DFT results

transition-state theory on ωB97M-V//r2SCAN+rVV10 predicts that the reaction O-[C3H9Si]* + TiI4 → O-TiI3* + [C3H9Si]I at a full inhibitor layer of (dimethylamino)trimethylsilane (bound by SiMe3(NMe2) + H* → SiC3H9* + C2H7N; 0.7 per nm²) on methylated amorphous SiO2 (a model of SiOCH), with 2.8 Si-CH3 and 1.4 OH per nm² (1.45 nm² cell, gas at 10 Pa) (remark: not checked against measurements; one patch of a glass that a learned potential made; the slab may have a lower form; with estimated vibrations) has a log10 of the net rate per site in s⁻¹, ignoring competing reactions (250 °C) of -13.4, a log10 of the net rate per site in s⁻¹, ignoring competing reactions (400 °C) of -10.5 and a log10 of the net rate per site in s⁻¹, ignoring competing reactions (550 °C) of -8.6.

rev-vdW-DF2//r2SCAN+rVV10 gives the reaction ZnEt2 → C4H9Zn* + H* (by C-H scission; ZnEt2 = diethylzinc) at a full inhibitor layer of butanethiol (bound by BuSH → C4H9S* + ½ H2; 5.9 per nm²) on Mo(110) (clean surface) (1.54 nm² supercell) (remark: not checked against measurements; the inhibitors move aside, over an unknown barrier; the top may be a constrained point on the way into the layer) a transition-state energy (relative to the separated reactants) of 1.97 eV and a shift of the transition-state energy by the inhibitor (inhibited less uninhibited surface, each at its best site) of 3.38 eV.

r2SCAN+rVV10 predicts that the reaction WF6 → WF5* + F* at a full inhibitor layer of acetylacetone (enol) (bound by Hacac → C5H7O2* + ½ H2; 2.7 per nm²) on W(110) (clean surface) (1.48 nm² supercell) (remark: the inhibitors move aside, over an unknown barrier) has a reacting W-F distance at the transition state (shorter of two) of 2.29 Å, a reacting W-F distance at the transition state (longer of two) of 2.72 Å and a reacting W-W distance at the transition state of 2.61 Å.

ωB97M-V//r2SCAN+rVV10 gives the reaction [C6H6N]* + HfCl4 → Cl* + [C6H6N]HfCl3 at a full inhibitor layer of aniline (bound by aniline + OH* → C6H6N* + H2O; 4.6 per nm²), less one molecule per cell, on hydroxylated (-111) surface of monoclinic HfO2 with terminal and bridging OH coverages of 2.3 and 2.3 nm⁻², respectively (1.31 nm² supercell) (remark: not checked against measurements; from a constrained structure, not a true saddle; the top may be a constrained point on the way into the layer) a transition-state energy (relative to the separated reactants) of -0.46 eV and an activation barrier (from the adsorbed state) of 0.31 eV.

optB88-vdW//r2SCAN+rVV10 gives the reaction Ru(EtCp)2 → C14H17Ru* + H* (by C-H scission; Ru(EtCp)2 = bis(ethylcyclopentadienyl)ruthenium) at a full inhibitor layer of thiophene (bound by thiophene → C4H3S* + ½ H2; 4.7 per nm²), less one molecule per cell, on Cu(111) (clean surface) (1.48 nm² supercell) (remark: not checked against measurements) a transition-state energy (relative to the separated reactants) of 0.96 eV, an activation barrier (from the adsorbed state) of 2.07 eV, a shift of the transition-state energy by the inhibitor (inhibited less uninhibited surface, each at its best site) of 0.79 eV and a reaction energy (from the separated reactants to the adsorbed products) of 0.27 eV.

transition-state theory on HSE06-D3(BJ)//r2SCAN+rVV10 predicts that tricarbonyl(trimethylenemethane)ruthenium adsorbed on a full inhibitor layer of butanethiol (bound by BuSH + OH* → C4H9S* + H2O; 5.7 per nm²), less one molecule per cell, on wurtzite-structure (B4) CoO(0001) with 5.7 bridging OH per nm², standing in for the native oxide of cobalt (1.40 nm² supercell, gas pressure 10 Pa) (remark: not checked against measurements; with estimated vibrations) has a log10 of the equilibrium fractional coverage by the intact molecule, ignoring reactions (250 °C) of -10.0.

HSE06-D3(BJ)//r2SCAN+rVV10 predicts that H2 adsorbed on NH2/NH3-terminated AlN(0001) (75%/25% of top-layer Al sites) after N-H* + MoOF4 → N-MoOF3* + HF (1.00 nm² supercell) (remark: not checked against measurements; the polar slab has an unscreened field; the precursor's own reaction is doubtful; the reference surface relaxed to a lower form) has a molecular adsorption energy (negative if bound) of -0.07 eV.

optB88-vdW//r2SCAN+rVV10 gives the reaction [C6H6N]* + Ru(cymene)(chd) → [C6H6N]Ru(cymene)* + chd (Ru(cymene)(chd) = (1,3-cyclohexadiene)(p-cymene)ruthenium) at a full inhibitor layer of aniline (bound by aniline → C6H6N* + ½ H2; 4.5 per nm²) on bare TiN(100) (1.78 nm² cell) (remark: not checked against measurements; from a constrained structure, not a true saddle) a transition-state energy (relative to the separated reactants) of 5.58 eV and an activation barrier (from the adsorbed state) of 6.40 eV.

transition-state theory on HSE06-D3(BJ)//r2SCAN+rVV10 gives MoO2Cl2 adsorbed on Si(100)-(2×1):H with one H per dimer atom (1.18 nm² supercell, gas pressure 10 Pa) (remark: not checked against measurements; a lower, reacted state exists) a log10 of the equilibrium fractional coverage by the intact molecule, ignoring reactions (250 °C) of -7.2.

transition-state theory on optB88-vdW//r2SCAN+rVV10 gives the reaction O-[C3H9Si]* + MoCl5 → O-MoCl4* + [C3H9Si]Cl at a full inhibitor layer of (dimethylamino)trimethylsilane (bound by SiMe3(NMe2) + H* → SiC3H9* + C2H7N; 2.3 per nm²) on rutile SnO2(110) with 4.7 nm⁻² terminal OH and 4.7 nm⁻² bridging OH (1.29 nm² supercell, gas pressure 10 Pa) (remark: not checked against measurements; from a constrained structure, not a true saddle; sensitive to the slab's thickness; the final products' energy is unknown; with estimated vibrations) a log10 of the net rate per site in s⁻¹, ignoring competing reactions (250 °C) of -27.0, a log10 of the net rate per site in s⁻¹, ignoring competing reactions (400 °C) of -21.0 and a log10 of the net rate per site in s⁻¹, ignoring competing reactions (550 °C) of -17.2.

transition-state theory on r2SCAN+rVV10 predicts that the reaction Ge-H* + Si3H8 → Ge-SiH(SiH3)2* + H2 on H-covered Si0.5Ge0.5(100)-(2×1) in which both atoms of every dimer carry one H each (1.22 nm² supercell, gas pressure 10 Pa) (remark: this method missed its lab check on sticking probabilities; one random arrangement of the alloy) has a Arrhenius activation energy of the reaction from the adsorbed state (250 °C) of 1.90 eV, a log10 of the prefactor of the reaction from the adsorbed state in s⁻¹ (250 °C) of 12.7, a log10 of the rate constant of the reaction from the adsorbed state in s⁻¹ (250 °C) of -5.6, a log10 of the reverse rate constant in s⁻¹ (250 °C) of -10.5 and a log10 of the reaction probability per collision (250 °C) of -19.3.

transition-state theory on r2SCAN+rVV10 predicts that tetrakis(dimethylamido)hafnium adsorbed on a full inhibitor layer of butyl(dimethylamino)dimethylsilane (bound by SiMe2(nBu)(NMe2) → SiC8H20N* + ½ H2; 1.9 per nm²), less one molecule per cell, on Ru(0001) (clean surface) (1.57 nm² supercell, gas pressure 10 Pa) (remark: not checked against measurements; the inhibitors move aside, over an unknown barrier; with estimated vibrations) has a log10 of the equilibrium fractional coverage by the intact molecule, ignoring reactions (250 °C) of 0.0.

r2SCAN+rVV10 gives the reaction Ge-H* + MoF6 → Ge-F* + MoHF5 on Ge(100)-(2×1):H with one H per dimer atom (1.28 nm² supercell) a Ge-F distance at the transition state (a bond that the reaction forms) of 2.17 Å, a Mo-H distance at the transition state (a bond that the reaction forms) of 1.80 Å, a Ge-H distance at the transition state (a bond that the reaction breaks) of 1.71 Å, a Mo-F distance at the transition state (a bond that the reaction breaks) of 2.05 Å, a lower bound on the transition state's imaginary frequency of 109 cm-1 and a zero-point correction to the transition-state energy (relative to the separated reactants) of 0.03 eV.

transition-state theory on HSE06-D3(BJ)//r2SCAN+rVV10 predicts that the reaction MoO2(acac)* + H2 → MoHO(OH)(acac)* on amorphous TiO2 with adsorbed O-MoO2(acac)* (OH density 4.1 per nm²) from the reaction of MoO2(acac)2 with O-H* that releases acetylacetone (1.46 nm² supercell, gas pressure 10 Pa) (remark: not checked against measurements; one patch of a glass that a learned potential made; the precursor's own reaction is doubtful; with estimated vibrations) has a log10 of the rate constant of the reaction from the adsorbed state in s⁻¹ (250 °C) of -7.3.

HSE06-D3(BJ)//r2SCAN+rVV10 gives the reaction Ru(tmm)(CO)3 → Ru(tmm)(CO)2* + CO (Ru(tmm)(CO)3 = tricarbonyl(trimethylenemethane)ruthenium) on OH-terminated hexagonal La2O3(0001) at a coverage of 10.0 OH nm⁻² (1.20 nm² supercell) (remark: r2SCAN+rVV10 missed its lab check on barriers; a lower path may exist; includes a rearrangement of the surface; other bonds change too; the slab has a lower form; the surface has many forms, and lower ones may exist) an activation barrier (from the adsorbed state) of 1.58 eV.

transition-state theory on optB88-vdW//r2SCAN+rVV10 predicts that trimethoxy(propyl)silane adsorbed on Co(0001) (clean surface) (1.47 nm² supercell, gas pressure 10 Pa) (remark: not checked against measurements) has a log10 of the equilibrium fractional coverage by the intact molecule, ignoring reactions (250 °C) of -3.5.